Simulation summary

a shorted capacitor of polar (Pca21) Hf0.5Zr0.5O2 (001) between Ti-ended TiN(111) electrodes (8 cation planes thick, ordered alloy, rock-salt TiN strained to fit the film, abrupt single-domain model, polarization counted from cubic fluorite, with Nb in place of all the outermost cations and 1/2 O added for each outermost cation at its top interface, polarized away from the top interface, at the interface that the polarization points toward) was studied in r2SCAN+rVV10 (remark: not checked against measurements; the film became distorted at an interface; the film reconstructed here), where its interface distance d from the film's terminal cations to the electrode's first atomic layer equals 2.65 Å, its buckling Δz of the first electrode plane equals 0.17 Å, its QTAIM charge per unit area on the closer half of the electrode equals 5.87 e/nm², its average Bader charge per O atom in the film's outermost O layer equals -1.41 e and its largest outward offset of the film's O from its terminal cation layer equals 1.56 Å.
Within r2SCAN+rVV10, a shorted capacitor of polar (Pca21) HfO2 (001) between Ti-ended TiN(111) electrodes (8 cation planes thick, rock-salt TiN strained to fit the film, abrupt single-domain model, polarization counted from cubic fluorite, with 1/2 O added for each outermost cation at its top interface, polarized toward the top interface, at the interface that the polarization points toward) (remark: not checked against measurements; the film reconstructed here) is found to have an interface distance d from the film's terminal cations to the electrode's first atomic layer of 2.71 Å, a buckling Δz of the first electrode plane of 0.15 Å, a QTAIM charge per unit area on the closer half of the electrode of 8.67 e/nm², an average Bader charge per O atom in the film's outermost O layer of -1.40 e and a largest outward offset of the film's O from its terminal cation layer of 1.53 Å.
Within r2SCAN+rVV10, the short-circuited Pd/o-HfO₂/Pd heterostructure (polar Pca2_1 phase, all layers (111)-oriented) (6 cation planes thick, fcc Pd strained to fit the film, abrupt single-domain model, polarization counted from cubic fluorite, at the interface that the polarization points toward) (remark: not checked against measurements) is found to have an interface distance d from the film's terminal cations to the electrode's first atomic layer of 2.73 Å, a buckling Δz of the first electrode plane of 0.28 Å, a QTAIM charge per unit area on the closer half of the electrode of -1.23 e/nm², an average Bader charge per O atom in the film's outermost O layer of -1.25 e and a largest outward offset of the film's O from its terminal cation layer of 0.81 Å.
a tetragonal KNbO₃(001) film (space group P4mm) between two short-circuited SrO-terminated SrNbO₃(001) electrodes (17 cation planes thick, ending in NbO2, cubic perovskite SrNbO3 strained to fit the film, started as one domain, polarity named as it started, at the interface that the polarization points away from) was studied in r2SCAN+rVV10 (remark: not checked against measurements; the film split into two opposed domains, so its polarization and field are only means), where its interface distance d from the film's terminal cations to the electrode's first atomic layer equals 2.09 Å, its buckling Δz of the first electrode plane equals 0.16 Å, its QTAIM charge per unit area on the closer half of the electrode equals 1.98 e/nm², its average Bader charge per O atom in the film's outermost O layer equals -1.31 e and its largest outward offset of the film's O from its terminal cation layer equals 0.26 Å.